DFT results

RPBE on r2SCAN geometries gives Ga_Ru in a-Ru₈₀P₂₀ (mean of the per-site values) (remark: not checked against measurements; a learned potential made the glass; sites were chosen for an easy hop of the host's atom) a binding energy to a neighbouring Ru vacancy (positive if they attract) of 0.25 eV.